Simulation summary

Sc-Cu-Al compound ScCu9Al2 in C2/m, neutral vacancy on the aluminum sublattice (V_Al), 36-atom host supercell | DFT (PBEsol) | DOS within ~0.4 eV of E_F: 0.461 states/eV per atom
2H-barium nickelate, (11-20) slab, 5.6 Å thick film | DFT (PBEsol) | surface energy: 0.86 J m⁻²
magnesium cadmium zinc selenide Mg2CdZnSe4 in Cm, (010) slab, 4.2 Å thick film | HISS | ionization potential (IP): 7.10 eV
Li4HfTi3Rh4Pb4 in P-43m | hybrid DFT (HSE06) | average volume per atom: 16.1 Å^3/atom
Ti-Fe-Rh compound Ti4FeRh in P4/mmm, (101) slab, 8.6 Å thick film | DFT (r2SCAN) | surface energy: 2.45 J m⁻²
TiCoAl4 in Amm2 | DFT (PBEsol) | DOS within ~0.2 eV of E_F: 0.585 states/eV per atom
barium molybdenum oxide BaMo2O6 in P-31m | DFT (PBEsol) | average volume per atom: 15.0 Å^3/atom
Hf4S3Se4Te in P3m1 | HSE06+D3(BJ) | single-crystal elastic constant C33: 57.89 GPa | single-crystal elastic constant C44: 17.59 GPa | VRH Poisson's ratio: 0.208
Pd-Ni-Au-In compound PdNiAuIn2 in P3m1, (11-20) slab, 6.6 Å thick film | DFT (r2SCAN) | calculated band-gap energy: 0.00 eV
Y3Pd2 in P4/mbm, (100) surface, 3.8 Å film | optB88-vdW | DOS within ~0.2 eV of E_F: 1.175 states/eV per atom
Sc-Pd-Ag compound ScPdAg in I4mm, (110) slab, 9.7 Å thick film | DFT (r2SCAN) | surface energy: 1.20 J m⁻²
Ta5Si3N in P6_3/mcm, neutral vacancy on the tantalum sublattice (V_Ta) (8-fold site), 36-atom host supercell | HISS | DOS within ~0.4 eV of E_F: 0.298 states/eV per atom
cesium potassium cadmium fluoride CsK2CdF5 in Immm | SevenNet-l3i5 (machine-learned potential) | average volume per atom: 20.6 Å^3/atom
SrPd3Si in C2/m, Pt substituting for Pd (12-fold site), 1 in 18 | PET-MAD-S 1.6 (machine-learned potential) (remark: doubtful: it relaxed to a cell whose proportions differ from the given one's by over 8%) | substitutional energy: -0.28 eV
Ca-Zn-In compound Ca4Zn3In in I4/mmm | PET-OMat-S (machine-learned potential) | Voigt–Reuss–Hill shear modulus: 22.28 GPa | E_Hill: 54.11 GPa | single-crystal elastic constant C11: 65.24 GPa | single-crystal elastic constant C12: 7.20 GPa | single-crystal elastic constant C13: 21.32 GPa | single-crystal elastic constant C33: 53.93 GPa
palladium cobalt nickel germanide PdCo2NiGe2 in P3m1, platinum dopant on a nickel site (Pt_Ni), 1-in-6 replacement | optB88-vdW | DOS within ~0.4 eV of E_F: 0.766 states/eV per atom | electron spin polarization in an energy window around E_F: -6.42 % | maximum local spin moment: 0.265 μB